Calculated properties

r2SCAN gives Fe_Pt in PtCs2H4 [#136] (1 in 4) a cell length a of 6.178 Å, a c of 8.822 Å, an average of the 4 shortest interatomic distances from the doping site of 1.624 Å and a volume change per atom of -0.052 %.
In the lab, HfSi2 (Cmcm) shows a band gap of 0 eV (metallic, no gap). vdW-DF2 gives HfSi2 [P21/m] a calculated E_g of 0.00 eV.
HSE06 predicts that neutral Vac_Rh (next to 2 Cr and 10 Rh) in Rh8Cr [#139] (27-atom cell) has an average DOS within approximately ±0.4 eV of the Fermi level of 0.835 states/eV per atom.
MACE-MPA-0 (machine-learned potential) predicts that InAu4Si [#2] (remark: without LO-TO splitting) has a highest optical phonon frequency at Γ of 294 cm-1.